Formula & Space group & Case & Functional & Remark & Result \\
\hline
Mn2Ge(10-10) surface & P-62m & 5.6-Å-thick slab & PBEsol & - & specific surface energy 1.98 J/m^2 \\
CdHg2Zn2Se5(100) surface & Imm2 & 4.2-Å-thick slab & r2SCAN & - & specific surface energy 0.24 J/m^2 \\
Ca2FeN2(001) surface & C2/m & 5.6-Å-thick slab & PBEsol & not the ground state & WF 1.76 eV \\
Ba3Zr2PbO9 & P-3m1 & Bi substituting for Zr, 1 in 6 & r²SCAN+rVV10 & - & substitution energy 8.73 eV \\
LaTaGe & P4/nmm & (100) surface, 6.1 Å film & r2SCAN & - & WF 3.35 eV \\
HfTaGe & P4/nmm & (001) surface, 7.4 Å film & PBEsol & - & WF 3.26 eV \\
AgCu & R-3m & - & HSE06 & - & density of states N(E) averaged over approximately E_F ± 0.2 eV 0.228 states/eV per atom; average band velocity magnitude at E_F 15.38 10⁵ m/s \\
YAgS2(11-20) surface & P3m1 & 6.0-Å-thick slab & HSE06 & - & specific surface energy 0.64 J/m^2 \\
Hf2CSb & R-3m & B dopant on a C site (BC), on 1 of 7 sublattice sites & PBEsol & - & density of states N(E) averaged over approximately E_F ± 0.4 eV 0.557 states/eV per atom \\
YBi3Mo4N12 & C2 & - & HSE06 & doubtful: it includes the strain energy of another functional's geometry & excess enthalpy over a mechanical mixture of C2/c YMoN3 and C2/c BiMoN3 5.415 meV per atom \\
Y2Pt2In(100) surface & P4/mbm & 15.4-Å-thick slab & r2SCAN & - & computed band gap E_g 0.00 eV \\
Si8CGe7 & Pm & - & WC & doubtful: it includes the strain energy of another functional's geometry & formation energy per atom 0.14 eV atom⁻¹ \\
H2Cd2O3 & P-3m1 & two-dimensional crystal, 1L nanosheet & rVV10 & - & cleavage energy E_cl 0.48 J/m^2 \\
HfTi2N2 & Immm & - & MACE-MPA-0 (machine-learned potential) & - & formation energy per atom -1.56 eV atom⁻¹ \\
BiSbSeTe2 & R3m & sheet, 2 layers & rSCAN & - & CBM effective mass 0.12 m_0 \\
NbV3Te8 & R-3m & sheet, 2 layers & r²SCAN+D3(BJ) & - & net magnetization 0.39 Bohr magnetons per atom \\
Te2As2S & P-1 & - & HISS & - & computed band gap E_g 0.58 eV \\
Y5InSe4(110) surface & I4/m & 12.9-Å-thick slab & r2SCAN & - & density of states N(E) averaged over approximately E_F ± 0.2 eV 0.362 states/eV per atom \\
SnSi6 & C2/m & - & HSE06 & - & computed widest gap in the density of states around E_F 0.660 eV; computed E_LUMO − E_HOMO 0.660 eV \\
SrNi2In2 & - & (001) surface slab, thickness ≈ 10 Å, indices referred to the ordered cell, Al substituted for the outermost In & PBEsol & - & density of states N(E) averaged over approximately E_F ± 0.2 eV 0.747 states/eV per atom \\
Ge2Si3 & Cm & neutral Ge vacancy defect (VGe) (site 3 of 4), supercell of 30 atoms, under germanium-rich conditions & PBEsol & doubtful: it relaxed to a cell whose proportions differ from the given one's by over 8% & formation enthalpy 3.27 eV \\
BaPbSn2O6 & Pmm2 & Sr dopant on a Ba site (SrBa), on 1 of 4 sublattice sites & PBEsol & - & substitution energy 0.01 eV \\
Cs2PbSn2Te4 & C2/m & - & PBEsol & - & formation energy per atom -0.59 eV atom⁻¹ \\
Ti5FeN6 & C2/m & - & r2SCAN & not the ground state & density of states N(E) averaged over approximately E_F ± 0.4 eV 0.389 states/eV per atom; DOS spin polarization near E_F -12.96 %; maximum local spin moment 3.400 μ_B \\
Li2Hf3ZrN6 & Cm & - & PET-OMat-S (machine-learned potential) & - & mean atomic volume 11.7 Å^3/atom \\
Sr2IrCoSi2 & P-4m2 & neutral Ir-on-Si antisite, 24-atom cell & TASK & - & density of states N(E) averaged over approximately E_F ± 0.4 eV 0.568 states/eV per atom \\
MnAu2Sn6 & Immm & - & MACE-MPA-0 (machine-learned potential) & doubtful: it relaxed to a cell whose proportions differ from the given one's by over 8% & arithmetic mean of the Voigt and Reuss shear moduli 11.69 GPa; E_VRH 32.76 GPa; Poisson's ratio (Hill) 0.401; longitudinal acoustic velocity (polycrystalline average) 2.872 km s⁻¹; shear sound speed (polycrystalline) 1.169 km s⁻¹; θ_D from elastic constants 134.7 K \\
YNi4GaAl2(10-10) surface & R-3m & 4.6-Å-thick slab & r2SCAN & - & average nearest-neighbor distance 2.388 angstrom; z_max − z_min of the slab's atomic positions 3.891 angstrom; shortest interatomic contact 2.269 angstrom \\
Co2Ge3O8(100) surface & C2/m & 9.5-Å-thick slab & PBEsol & - & specific surface energy 0.54 J/m^2 \\
SrFeB(100) surface & P4/nmm & 5.5-Å-thick slab & PBEsol & - & density of states N(E) averaged over approximately E_F ± 0.2 eV 0.931 states/eV per atom; DOS spin polarization near E_F -33.88 %; maximum local spin moment 0.935 μ_B \\
CoNiZn2 & Fm-3m & - & PBEsol & - & density of states N(E) averaged over approximately E_F ± 0.2 eV 0.564 states/eV per atom; average band velocity magnitude at E_F 3.502 10⁵ m/s; arithmetic mean of the Voigt and Reuss shear moduli 75.54 GPa; E_VRH 198.9 GPa; second-order elastic constant C11 223.2 GPa; second-order elastic constant C12 159.9 GPa \\
Hf2TiSe6 & - & two-dimensional crystal & TASK & - & IP 5.86 eV \\